Simulation summary

formula	symmetry	method	G [GPa]	modulus of elasticity [GPa]
Cu24NiSn4W3S32	No. 121	r²SCAN	26	71
YWN2	P63/mmc	r²SCAN	131	335
Sc4As2O	No. 139	r²SCAN	58	147
Ba5Y8Mn4O21	No. 87	r²SCAN+U	61	156